Simulation summary

Crystal & Case & Method & Remark & Result \\
\hline
α-cristobalite SiO2(101) with 4.9 single silanols per nm² & etch step (*O)SiF3 + NH3(g) → *OH + SiF3(NH2)(g) (NH3 breaking the last Si-O back bond; once the site has reacted with 2 HF), 1.63 nm² cell & HSE06-D3(BJ)//r²SCAN+rVV10 with a ωB97M-V cluster correction & not checked against measurements & adsorption energy E$_{ads}$ before reaction (negative = exothermic) -0.88 eV; relative energy of the separated products (separated reactants = 0) 0.67 eV; reaction energy from separated reactants to adsorbed products -0.03 eV; energy required to desorb the volatile reaction product 0.70 eV \\
silicon (100)-(2×1) surface, dimer dangling bonds each saturated by one H & reaction Si-H* + SiPh(OMe)3 → Si-SiPh(OMe)2* + MeOH (ligand exchange on a hydrogen-ended surface), in-plane supercell area 1.18 nm² & RPBE//r²SCAN+rVV10 & not checked against measurements & E$_{ads}$ before reaction (negative = bound) 0.39 eV; reaction energy after desorption of the gaseous product, relative to the separated reactants 1.16 eV; reaction energy from separated reactants to adsorbed products, before desorption 1.29 eV; E$_{des}$ (product) -0.12 eV \\